Computed values

## Rh(CH2CHCH2)(CO)2* → Rh(CH2CHCH)(CO)2* + H* on Rh(111) already carrying 2.0 × 10¹⁴ CH2CHCH2/cm², lateral cell area: 1.01 nm²
RPBE//rev-vdW-DF2 results
forward activation barrier from the adsorbed reactant: 1.11 eV
transition-state energy referenced to the vapor-phase reactant: -0.11 eV
ETS(covered) − ETS(clean), both relative to the gas phase: 0.31 eV

## step 1,3-cyclohexadiene* → cyclo[CH2CHCHCHCHCH]* + H* on Mo(110) bearing a precoverage of 10.7 CO per nm², 1.12 nm² cell, chd: 1,3-cyclohexadiene
optB88-vdW//rev-vdW-DF2 results
remark: the same calculation in rev-vdW-DF2 missed its lab check on clean surfaces' barriers
forward activation barrier from the adsorbed reactant: 1.14 eV

## the reaction Ru(EtCp)(dmpd)* → Ru(dmpd)* + (EtCp)* on Ru(10-15) precovered with 1.2 dmpd per nm², 1.69 nm² cell, dmpd: 2,4-dimethylpentadienyl
RPBE//rev-vdW-DF2 results
remark: the barrier may be far too high, as the path may not begin at the reactant's lowest pose; the reactant is unbound in this method, so this means little
forward activation barrier from the adsorbed reactant: 0.87 eV

## the reaction Al(CH3CH(CH2)CH3)Cl2* → Al(CH3CH(CH2)CH3)Cl* + Cl* on Al-terminated Ni2Al3(10-11)
rev-vdW-DF2 results
remark: this method missed its lab check
forward activation barrier from the adsorbed reactant: 0.39 eV
transition-state energy referenced to the vapor-phase reactant: -2.11 eV

## the reaction C2H2* → CHC* + H* on Al-terminated D023-ZrAl3(110)
rev-vdW-DF2 results
remark: this method missed its lab check
forward activation barrier from the adsorbed reactant: 1.63 eV
transition-state energy referenced to the vapor-phase reactant: -0.90 eV

## CHCHO* dissociation to C2H2* + O* at the (100) surface of iridium
r2SCAN+rVV10//rev-vdW-DF2 results
remark: the same calculation in rev-vdW-DF2 missed its lab check
forward activation barrier from the adsorbed reactant: 0.98 eV

## reaction Co(iPr-dad)2* → Co(CH3CH(CH3)NCHCNCH(CH3)CH3)(iPr-dad)* + H* on Si-terminated CoSi2(111) precovered with 6.1 H per nm², 1.49 nm² cell, iPr-dad: 1,4-diisopropyl-1,4-diazabutadiene
optB88-vdW//rev-vdW-DF2 results
remark: the same calculation in rev-vdW-DF2 missed its lab check on clean surfaces' barriers
forward activation barrier from the adsorbed reactant: 1.28 eV
ETS(covered) − ETS(clean), both relative to the gas phase: 0.46 eV

## reaction AlCpI2* → AlCpI* + I* on Al/Cu-terminated θ-CuAl2(101)
optB88-vdW//rev-vdW-DF2 results
remark: the same calculation in rev-vdW-DF2 missed its lab check; the top lies below the separated reactants or products
forward activation barrier from the adsorbed reactant: 0.01 eV
transition-state energy referenced to the vapor-phase reactant: -2.02 eV